cleavage of the Ge–Si bond by aqueous OH⁻ in the Ge(SiH3)(OH)2-SiH3 cluster model of SiGe, 1 further explicit water, etchant at 1 mol/L, associative path | ωB97M-V/SMD//B3LYP-D4 (remark: this method missed its lab check; with so few waters the separated reactants lie too high, so the etchant seems too reactive) | Gibbs free energy of the product complex relative to the separated reactants at 25 °C: -35.1 kJ/mol
the aqueous cleavage of the Si-N bond of Si(NHSiH3)(NH2)2-NH2 (a cluster model of silicon nitride) by HO2⁻ (keeping its O-O bond), 3 further explicit waters, etchant at 1 mol/L, associative path | ωB97M-V/C-PCM//B3LYP-D4 (remark: this method missed its lab check) | Gibbs free energy of the product complex relative to the separated reactants at 25 °C: -15.9 kJ/mol
the aqueous cleavage of the Sn-O bond of Sn(OH)3-OSi(OH)3 (a cluster model of a silicate of Sn) by H2O2 (keeping its O-O bond), 3 further explicit waters, etchant at 1 mol/L, a path on which the metal first binds the new group | PBE0-D3(BJ)/SMD//B3LYP-D4 (remark: this method missed its lab check; includes the metal's uptake of water; the metal may hold too few waters; forms with a further bridge, which can be much lower, were left out) | Gibbs free energy of the product complex relative to the separated reactants at 25 °C: -14.0 kJ/mol
aqueous-phase Si–O bond scission by H3PO4 + H3O⁺ in the SiO2 model cluster SiF3-OSi(OH)3, 3 further explicit waters, etchant at 1 mol/L, its parts already together, associative path | r²SCAN-D4/SMD//B3LYP-D4 (remark: this method missed its lab check) | Gibbs free energy of the product complex relative to the separated reactants at 25 °C: 29.5 kJ/mol